{"compound": "tetragonal intermetallic ScMnPt2", "space_group": "I4/mmm", "method": "GGA-PBEsol", "remark": "without LO-TO splitting", "highest Γ-point phonon frequency [cm-1]": 270}
{"compound": "orthorhombic Ca2SiAl", "space_group": "Cmcm", "method": "GGA-PBEsol", "remark": "without LO-TO splitting", "highest Γ-point phonon frequency [cm-1]": 354}
{"compound": "tetragonal rubidium gold hydride (Rb2AuH5)", "space_group": "I4mm", "method": "r2SCAN meta-GGA", "remark": "without LO-TO splitting", "highest Γ-point phonon frequency [cm-1]": 2077}
{"compound": "tetragonal intermetallic Ca4GaSn", "space_group": "P4/mmm", "method": "PET-MAD-S 1.6 (machine-learned potential)", "remark": "without LO-TO splitting", "highest Γ-point phonon frequency [cm-1]": 193}
{"compound": "ZrPdIn2", "space_group": "P4/mmm", "method": "GGA-PBEsol", "remark": "without LO-TO splitting", "highest Γ-point phonon frequency [cm-1]": 182}
{"compound": "monoclinic Rb3NaAuICl2", "space_group": "Pm", "method": "GGA-PBEsol", "remark": "without LO-TO splitting", "highest Γ-point phonon frequency [cm-1]": 148}
{"compound": "monoclinic intermetallic MoMn5", "space_group": "C2/m", "method": "PET-OMat-S (machine-learned potential)", "remark": "without LO-TO splitting", "highest Γ-point phonon frequency [cm-1]": 276}
{"compound": "orthorhombic Ba2Cd2Au4LiZn", "space_group": "C222", "method": "PET-MAD-S 1.6 (machine-learned potential)", "remark": "without LO-TO splitting", "highest Γ-point phonon frequency [cm-1]": 256}
{"compound": "tetragonal intermetallic Zr2TiAu", "space_group": "P4/mmm", "system": "biaxial ε∥ = +0.8%, (100) plane", "method": "EAM (force field)", "remark": "without LO-TO splitting", "highest Γ-point phonon frequency [cm-1]": 228}
{"compound": "tetragonal intermetallic Ti2PtPd", "space_group": "P4/mmm", "method": "GGA-PBEsol", "remark": "without LO-TO splitting", "highest Γ-point phonon frequency [cm-1]": 284}
{"compound": "monoclinic ordered Mg0.75Zn0.25O", "space_group": "C2/m", "system": "at p = 6 GPa", "method": "GGA-PBEsol", "remark": "without LO-TO splitting", "highest Γ-point phonon frequency [cm-1]": 573}
{"compound": "trigonal titanium oxide (Ti6O)", "space_group": "P-31m", "system": "+2% biaxial strain parallel to (11-20), zero out-of-plane strain", "method": "GFN1-xTB (tight binding)", "remark": "without LO-TO splitting", "highest Γ-point phonon frequency [cm-1]": 297}
{"compound": "cubic intermetallic InSnCu4", "space_group": "F-43m", "method": "HISS", "remark": "without LO-TO splitting", "highest Γ-point phonon frequency [cm-1]": 273}
{"compound": "Zr3Ti3Ge2As", "space_group": "P-62m", "system": "+2% biaxial strain in the (0001) plane", "method": "GGA-PBEsol", "remark": "without LO-TO splitting", "highest Γ-point phonon frequency [cm-1]": 302}
{"compound": "tetragonal intermetallic HfRh2Pt", "space_group": "P4/mmm", "system": "lattice parameters set to HfRh2Ni values", "method": "HSE12", "remark": "without LO-TO splitting", "highest Γ-point phonon frequency [cm-1]": 258}
{"compound": "Ir4PdPt3", "space_group": "I4/mmm", "system": "on the lattice of Co4PdPt3", "method": "r2SCAN meta-GGA", "remark": "without LO-TO splitting", "highest Γ-point phonon frequency [cm-1]": 275}